Simulation summary

Within r2SCAN+rVV10 on r2SCAN geometries, interstitially incorporated Ir in amorphous GeO2 (net charge +3, Fermi energy at midgap, cell average over ground-state sites) (remark: not checked against measurements; a learned potential made the glass) is found to have an incorporation energy with respect to bulk Ir of 5.00 eV and a solution energy (atomic Ir reference) of -2.57 eV.

the reaction MoHCp(CO)3* → MoCp(CO)3* + H* on Mo(110) precovered with 1.7 (Cp) per nm² (cell cross-section 1.75 nm^2) was studied in harmonic transition-state theory on rev-vdW-DF2 (remark: this method missed its lab check on clean surfaces' barriers; may be too fast, as any rise to the separated fragments isn't counted), where its log10 of the reactive sticking coefficient at 300 °C, neglecting site blocking by the layer equals 0.0.

Within r2SCAN with semicore states, a Ga atom (bonded to 4 O at 1.81 to 1.89 Å) in a-InGaO (In:Ga = 1:5) (pristine, quenched model 6) (remark: such values missed their lab check; a learned potential made the glass) is found to have a quadrupole interaction constant C_Q of the ⁷¹Ga nucleus of -17.3 MHz.

Within r2SCAN on rescaled PBEsol geometries, an unsupported (0001) film with a thickness of 3.96 nm, made of hexagonal Co [No. 194] (conduction along [1-100] at 300 K, 20 atomic planes thick) (remark: not checked against measurements) is found to have a ballistic conductance per unit width at E − EF = -0.2 eV of 49.4 G₀/nm, a ballistic conductance per unit width at E − EF = -0.1 eV of 50.3 G₀/nm, a ballistic conductance per unit width at E − EF = +0.1 eV of 53.1 G₀/nm and a ballistic conductance per unit width at E − EF = +0.2 eV of 55.3 G₀/nm.

Within DD-r2SCAN, N on O's site in hexagonal La2O3 [P-3m1] (net spin 2 μB at charge +3 and 1 μB at charge +2) (remark: one charge is never the lowest (negative U)) is found to have an ε(2+/3+) − Ev of 2.03 eV and an Ec − ε(2+/3+) of 4.00 eV.

Within RPBE//rev-vdW-DF2, the splitting of surface-bound CHCHNH2 into surface-bound CHCHNH and one hydrogen adatom on the nickel/silicon-terminated (010) face of NiSi (b the shortest axis, c the longest) is found to have an activation energy from the adsorbed reactant of 0.56 eV.

The titanium–boron complex (Ti_Si–B_Si) in beta-Si3N4 (charge 0, spin 1/2, about Cs symmetry, nucleus: Si with 4 N at 1.73 to 1.76 Å, 3.21 Å from the atom with the most spin, mean of 2 alike) was studied in r2SCAN on HSE06 geometries (remark: the isotropic part lacks core polarization), where its isotropic HFCC of ²⁹Si equals 5.63 MHz and its ²⁹Si anisotropic HFCC A_aniso (A∥ = A_iso + 2A_aniso) equals -0.55 MHz.

The vacancy–lanthanum complex (Va_O–La_Hf) in ordered Hf0.5Zr0.5O2 [No. 7] (polar orthorhombic phase, Hf and Zr in alternate (001) planes, charge -2, spin 1/2, on the O site with 2 Hf and 1 Zr at a mean 2.11 Å, about C1 symmetry, nucleus: La with 7 O at 2.33 to 2.89 Å, part of the defect, 3.53 Å from the atom with the most spin) was studied in PBEsol on HSE06 geometries (remark: hardly checked against measurements for such a metal; the isotropic part lacks core polarization), where its ¹³⁹La isotropic hyperfine coupling constant equals -17.0 MHz and its lanthanum-139 axial hyperfine parameter b (with A∥ = a + 2b) equals 6.74 MHz.

Within optB88-vdW//rev-vdW-DF2, the reaction Rh(EtCp)(cod)* + O* → Rh(cyclo[CH2CH2CHCHCH2CHCHCH])(EtCp)* + OH* on Rh(100) (cod: 1,5-cyclooctadiene) (remark: this method puts whole depositions too far uphill; an adsorbed state has a lower form, perhaps behind a barrier; a bond is so stretched that an adsorbate may be little more than its pieces) is found to have a ΔrE for separately adsorbed species of -1.82 eV.

Within r2SCAN ΔSCF on r2SCAN+rVV10 geometries, a surface In atom (bonded to 5 O, and to Cl of the adsorbate; 0.8 Å below the adsorbate-free surface's top heavy atom; one of 2 alike) beside reacted SiH2Cl2 (split into ClH2Si (on O) and Cl (on In)) on bare bixbyite In2O3(111) (coverage 0.56 per nm²) (remark: its lab check passed, but had no case like this; other products may be lower) is found to have an In 3d5/2 core-level shift with respect to the substrate line of -0.03 eV, an initial-state In 3d5/2 chemical shift referenced to the substrate signal of -0.14 eV and a ΔBE_final(In 3d5/2) vs. substrate peak of 0.11 eV.

A C atom (in C10H10Y; bonded to H, 2 C and Y; one of 10 alike) of the adsorbed product of the step O-H* + YCp3 → O-Y(C5H5)2* + CpH on OH-terminated α-cristobalite SiO2(101) bearing 4.9 single Si–OH groups per square nanometer (surface coverage 0.61 nm⁻²) was studied in r2SCAN+rVV10 (remark: the product may have lower forms), where its internuclear distance of the carbon-hydrogen bond equals 1.08 angstrom, its d(C–C) equals 1.41 angstrom, its internuclear distance of the carbon-yttrium bond equals 2.66 angstrom and its height z (z = 0 at the top heavy atom of the adsorbate-free surface) equals 3.3 angstrom.

Within DFT (PBEsol), the band of the symmetric C-H stretch of CH3 bonded to Si (the lower in wavenumber of 2 such; one mode per cell) at the reacting site after the step SiMe2(NMe2)2 → SiMe2(NMe2)* + NMe2* on clean monoclinic HfO2(-111) surface (supercell cross-section 1.3 nm²) (remark: such values missed their lab check in r2SCAN+rVV10; the product may have lower forms) is found to have a harmonic vibrational wavenumber ν̃ of 2850 cm^-1.

An ordered monolayer of the phosphonic acid C12H27O3P (R-PO(OH)2 → RPO3H* + H*, R = dodecyl, H* on a surface anion) on clean (110) facet of RuO2 (grafting density 5.1 molecules/nm², 2 per simulation cell) was studied in BEEF-vdW on rev-vdW-DF2 geometries (remark: not checked against measurements; r2SCAN+rVV10's magnetism here may be an artefact; not every molecule is bonded to the surface; protons moved, so the layer isn't quite the equation's product; without spin, though the layer may be magnetic), where its ΔE_rxn per molecule (vs uncoated surface + gas, negative if favourable) equals -2.57 eV.

Within DFT (LDA), RP-structured Sr5Zr4O13 (zero-stress Cmc2_1 structure, axes as in the ideal tetragonal RP cell, a ≤ b) (remark: this method missed its lab check) is found to have a unit-cell dimension a of 4.064 angstrom, a unit-cell dimension b of 4.064 angstrom, a lattice parameter c of 36.774 angstrom and a formula-unit volume of 303.63 Å³.

hexafluorobutadiene adsorbed on hydroxylated β-Ga2O3(010), with 5.8 terminal OH and 5.8 bridging OH per nm² (associative (non-dissociative) adsorption at 0.73 nm⁻²) was studied in RPBE-D3//r2SCAN+rVV10 (remark: not checked against measurements), where its adsorbate binding energy Eb (more negative = stronger binding) equals -0.42 eV.

The reaction Zn(C2H5)2(g) + NH2* → NH(ZnC2H5)* + C2H6(g) (exchange with a surface group; the two bonds swap partners) at a surface Al atom on otherwise clean AlN(10-10) (adsorbate on an adjacent N: H, cell area: 1.23 nm²) was studied in transition-state theory on RPBE//r2SCAN+rVV10 (remark: not checked against measurements; a barrierless path may exist; a higher saddle may lie on the way; a lower path may exist; the saddle covers only a later part of the step), where its common logarithm of the reaction rate in s⁻¹ per open site under 1 Torr of reactant gas at 1350 °C equals -0.3, its common logarithm of the reaction rate in s⁻¹ per open site under 1 Torr of reactant gas at 1600 °C equals -0.3, its log₁₀ k from the initial state at 1100 °C, with k in s⁻¹ equals 9.3, its log₁₀ k from the initial state at 1350 °C, with k in s⁻¹ equals 9.8 and its log₁₀ k from the initial state at 1600 °C, with k in s⁻¹ equals 10.2.

The O atom (of those within 4 Å) whose 1s level changes most at interstitial H (charge -1) in amorphous multicomponent oxide with In, Ga and Zn cations in a mole ratio of 4:2:3 was studied in LAK ΔSCF on r2SCAN geometries (remark: not checked against measurements; a learned potential made the glass; without the cell's charged background, about 0.2 eV higher per unit of positive charge; some sites include a lasting rearrangement of the glass; most sites probably have a lower form), where its avg. ΔBE(O 1s) (24 sites, vs. mean O BE of the defect-free film) equals -0.35 eV, its minimum ΔEB(O 1s) over 24 sites, referenced to the mean for O in the defect-free film equals -1.15 eV and its O 1s BE shift vs. the defect-free film's O mean (highest of 24 sites) equals 0.61 eV.

A Zr atom (bonded to 5 O at 2.05 to 2.18 Å and 1 N at 2.72 Å; 2.4 Å from the defect's centre; 2.7 Å into the amorphous ZrO2 from the electrode's outer plane) at an O vacancy (1.9 Å into the amorphous ZrO2 from the electrode's outer plane) in a stack of amorphous ZrO2 between TiN(001) electrodes with 5.2 more O per nm² was studied in r2SCAN ΔSCF (remark: atoms' shifts narrowly missed their lab check; one small model of the interface; a lower structure may be missing; a final state screened by an electron from the metal, up to 1 eV under the poorly screened one; the oxide's binding energies are probably too high), where its Zr 3d core-level shift relative to the free ZrF4 molecule (solid BE from EF, molecular BE from E_vac) equals -9.42 eV.

Within DFT (r2SCAN), a Zn atom (neighbours O at 1.94, 2.01 and 2.03 Å; H at 1.55 Å; nearest metal In at 2.91 Å; 1.55 Å from the defect) at interstitial H (charge -1; as H on metal; nearest metals Zn at 1.5 Å, Zn at 1.8 Å, Zn at 1.9 Å, Zn at 2.9 Å and Zn at 3.4 Å) in amorphous multicomponent oxide with In, Ga and Zn cations in a mole ratio of 2:1:3 (remark: such values missed their lab check; a learned potential made the glass; usually not the lowest form at this charge; includes a lasting rearrangement of the glass) is found to have a ⁶⁷Zn C_Q of 20.7 MHz and an asymmetry ηQ of the quadrupole coupling tensor of 0.75.

Within RPBE//rev-vdW-DF2, SiH3N(CH3)2(ads) on TaSi2(10-12) (Si-term., 7.9 CH3O/nm² preadsorbed) (cell cross-section 1.53 nm^2) (remark: the same calculation in rev-vdW-DF2 missed its lab check on clean surfaces; the surface itself rearranges; the layer rearranges into a lower form than its reference; an adsorbed state may be short-lived; it may split as it lands; the layer has a lower arrangement that the search missed; the search may have missed a lower arrangement of the layer; may include a further rebuilding of the surface; it binds differently on the clean surface) is found to have an adsorption energy difference from the bare surface (positive if weaker) of 0.68 eV.

a 6-atom Fe cluster on monolayer MoTe2 (unreacted with the surface) was studied in r2SCAN+rVV10 (remark: this method missed its lab check; a larger cell may hold a lower, longer shape; the flat form isn't level), where its flat-lying to heaped or upright conversion energy equals -0.66 eV.

the reaction AlH2(iPr-amd)* → AlH2* + iPr-amd* on Al-terminated Ni2Al3(10-11) (iPr-amd: N,N'-diisopropylacetamidinate) was studied in optB88-vdW//rev-vdW-DF2 (remark: the same calculation in rev-vdW-DF2 missed its lab check), where its activation energy from the adsorbed reactant equals 1.14 eV and its apparent activation energy relative to the gas-phase reactant equals -1.13 eV.

Within rev-vdW-DF2, the reaction HfH(Cp)* → Hf(Cp)* + H* on Hf/N-terminated HfN(100) (remark: this method missed its lab check) is found to have an activation energy from the adsorbed reactant of 1.24 eV.

initially bare GaN(10-10), after adsorbing 8.1 F per nm² (0.99 nm² cell) was studied in r2SCAN+rVV10 (remark: a rebuilt layer, which a real surface needn't reach), where its initial mean Bader charge on lifted surface Ga with 2 bonds to added F equals 1.55 e and its post-modification mean Bader charge, lifted surface Ga bonded to 2 added F equals 1.94 e.

Within HSE06 ΔSCF, a Si atom (bonded to 3 O at 1.64 to 1.66 Å and 1 Si at 2.49 Å; 1.3 Å from the defect's centre; 4.6 Å into the amorphous SiO2 from the interface at the C face (000-1) of 4H-SiC) at an O vacancy (charge 0; 4.3 Å into the amorphous SiO2 from the interface at the C face (000-1) of 4H-SiC) in a stack of SiO2 on the polar faces of 4H-SiC (remark: atoms' shifts narrowly missed their lab check; one small model of the interface; the frozen core made Si's shifts 12% too large in test molecules; includes this model's interface dipole) is found to have a Si 2p core-level shift (CLS) referenced to the average binding energy inside the 4H-SiC with the defect absent of 1.78 eV.

Within rev-vdW-DF2, Co(cyclo[C(CHCH3)CHCHCHCH]) adsorbed on Co/Si-terminated CoSi2(110) (remark: the surface itself rearranges) is found to have a Bader charge on the adsorbate (net) of -1.42 e, a work function change upon adsorption at one adsorbate per 1.21 nm² of -0.82 eV and a highest harmonic wavenumber of the adsorbate of 3092 cm^-1.

Within r2SCAN+rVV10, a zero-bias MIM junction of FE Hf0.5Zr0.5O2(111) (Pca2_1) with Ru(0001) on both sides (6 cation planes thick, ordered alloy, hcp Ru strained to fit the film, abrupt single-domain model, polarization counted from cubic fluorite, with Mg in place of all the outermost cations and 1 O removed for each outermost cation at its top interface) (remark: not checked against measurements) is found to have a ΦBn(P↑) − ΦBn(P↓), averaged over both interfaces of -0.44 eV, an energy of the up-polarized state relative to the down-polarized state of 0.00 J/m^2 and a V_top for equally stable P↑ and P↓ states (first order) of 0.00 V.

Within hybrid DFT (HSE06), an N dangling bond (backed by two Si and one Ga) with added H near the interface of Si3N4 on the polar faces of Al0.25Ga0.75N (1.1 Å into the amorphous Si3N4 from interface 1, the metal face, (0001), of Al0.25Ga0.75N against Si3N4) (remark: one site in one model; a lower structure may be missing; the defect moves or rebonds away from this site; not checked against measurements) is found to have an E_bind(H) referenced to H interstitial 5.7 Å deep in a-Si3N4, EF = EC of Al0.25Ga0.75N, positive for binding of -0.99 eV.

the reaction Al(acac)I* → Al(acac)* + I* on Al/Cu-terminated η2-CuAl(001) (axes b < c < a) (acac: acetylacetonate) was studied in rev-vdW-DF2 (remark: this method missed its lab check), where its activation energy from the adsorbed reactant equals 0.41 eV.

Tantalum at an interstitial site in cubic Sc2O3 [No. 206] was studied in hybrid DFT (HSE06), where its dNN(Ta–O) at q = -1 equals 2.21 angstrom.

NH2 adsorbed on Ir(211) with an F precoverage of 14.6 nm⁻² (cell cross-section 1.09 nm^2) was studied in rev-vdW-DF2 (remark: this method missed its lab check on clean surfaces; the layer rearranges into a higher form than its reference, and a lower one may exist; the layer has a lower arrangement that the search missed), where its energy of formation from NH3(g) and H2(g) equals -0.60 eV and its adsorption energy difference from the bare surface (positive if weaker) equals 0.70 eV.

An O atom (bonded to 3 In and 1 Ga; 3.77 Å from the defect) at an O vacancy holding one H (charge +1; as H on metal; the missing O was bonded to 2 In and 2 Ga; nearest metals Ga at 1.6 Å, In at 2.2 Å, In at 2.3 Å, Ga at 2.6 Å and Ga at 3.6 Å) in amorphous In-Ga oxide (In:Ga = 1:1) was studied in DFT (r2SCAN) (remark: not checked against measurements; a learned potential made the glass; without the cell's charged background, about 0.2 eV higher per unit of positive charge; with the core hole its sign may differ), where its ΔEB(O 1s, initial state) with respect to the pristine-film O average equals 0.03 eV and its initial-state O 1s core-level binding energy shift relative to the same atom in the defect-free structure equals -0.01 eV.